Simulation summary

According to scalar-relativistic PBE0, a homonuclear pair of neutral copper atoms in isolation (lowest electronic state found, relative to the separate atoms) (remark: not checked against measurements) has an interaction energy (2 Å apart) of -1.587 eV.
According to scalar-relativistic LDA, the isolated neutral Ti–Ag diatomic system (lowest electronic state found, relative to the separate atoms) (remark: not checked against measurements) has an interaction energy (1.2 Å apart) of 48.74 eV, an interaction energy (1.3 Å apart) of 30.60 eV, an interaction energy (1.4 Å apart) of 18.89 eV, an interaction energy (1.5 Å apart) of 11.41 eV, an interaction energy (1.6 Å apart) of 6.638 eV and an interaction energy (1.8 Å apart) of 1.433 eV.
According to scalar-relativistic PBE0, an isolated pair of neutral Ti and Se atoms (lowest electronic state found, relative to the separate atoms) (remark: not checked against measurements) has an interaction energy (2 Å apart) of -3.727 eV.
At the scalar-relativistic Hartree-Fock level, the isolated neutral Li–Ca diatomic system (lowest electronic state found, relative to the separate atoms) (remark: not checked against measurements) shows an interaction energy (0.7 Å apart) of 82.65 eV, an interaction energy (0.8 Å apart) of 57.55 eV, an interaction energy (0.9 Å apart) of 40.04 eV, an interaction energy (1 Å apart) of 27.82 eV, an interaction energy (1.1 Å apart) of 19.51 eV and an interaction energy (1.2 Å apart) of 13.97 eV.
According to scalar-relativistic PBE0, the isolated neutral He–Sc diatomic system (lowest electronic state found, relative to the separate atoms) (remark: not checked against measurements) has an interaction energy (3.25 Å apart) of 0.056 eV and an interaction energy (3.5 Å apart) of 0.030 eV.
At the scalar-relativistic MP2 level, the isolated neutral O–Zn diatomic system (lowest electronic state found, relative to the separate atoms) (remark: not checked against measurements) shows an interaction energy (0.9 Å apart) of 50.58 eV, an interaction energy (1 Å apart) of 28.99 eV, an interaction energy (1.1 Å apart) of 15.39 eV, an interaction energy (1.2 Å apart) of 7.135 eV, an interaction energy (1.3 Å apart) of 2.400 eV and an interaction energy (1.4 Å apart) of -0.197 eV.
At the scalar-relativistic LDA level, the isolated neutral He–B diatomic system (lowest electronic state found, relative to the separate atoms) (remark: not checked against measurements) shows an interaction energy (0.6 Å apart) of 23.26 eV, an interaction energy (0.7 Å apart) of 13.19 eV, an interaction energy (0.8 Å apart) of 7.864 eV, an interaction energy (0.9 Å apart) of 5.053 eV, an interaction energy (1 Å apart) of 3.345 eV and an interaction energy (1.1 Å apart) of 2.333 eV.
According to scalar-relativistic PBE0, the isolated neutral W–Hg diatomic system (lowest electronic state found, relative to the separate atoms) (remark: not checked against measurements) has an interaction energy (0.45 Å apart) of 7783.8 eV, an interaction energy (0.5 Å apart) of 5441.5 eV, an interaction energy (0.6 Å apart) of 2782.2 eV, an interaction energy (0.7 Å apart) of 1539.6 eV, an interaction energy (0.8 Å apart) of 890.5 eV and an interaction energy (0.9 Å apart) of 532.5 eV.
At the scalar-relativistic ωB97M-V level, the isolated neutral O–Os diatomic system (lowest electronic state found, relative to the separate atoms) (remark: not checked against measurements; lacks spin-orbit coupling, which matters here) shows an interaction energy (0.8 Å apart) of 146.0 eV, an interaction energy (0.9 Å apart) of 80.39 eV, an interaction energy (1 Å apart) of 43.14 eV, an interaction energy (1.1 Å apart) of 21.36 eV, an interaction energy (1.2 Å apart) of 8.548 eV and an interaction energy (1.3 Å apart) of 1.251 eV.
At the scalar-relativistic MP2 level, an isolated pair of neutral Mn and Hf atoms (lowest electronic state found, relative to the separate atoms) (remark: not checked against measurements) shows an interaction energy (0.35 Å apart) of 6591.4 eV, an interaction energy (0.4 Å apart) of 4461.7 eV, an interaction energy (0.8 Å apart) of 358.3 eV and an interaction energy (0.9 Å apart) of 201.4 eV.
At the scalar-relativistic r²SCAN level, an isolated pair of neutral Mn and Sn atoms (lowest electronic state found, relative to the separate atoms) (remark: not checked against measurements) shows an interaction energy (2.2 Å apart) of -1.245 eV and an interaction energy (2.4 Å apart) of -1.859 eV.
According to scalar-relativistic PBE0, an isolated pair of neutral H and W atoms (lowest electronic state found, relative to the separate atoms) (remark: not checked against measurements) has an interaction energy (0.07 Å apart) of 8086.8 eV, an interaction energy (0.1 Å apart) of 4608.5 eV, an interaction energy (0.125 Å apart) of 3159.0 eV, an interaction energy (0.15 Å apart) of 2266.6 eV, an interaction energy (0.2 Å apart) of 1262.8 eV and an interaction energy (0.25 Å apart) of 764.9 eV.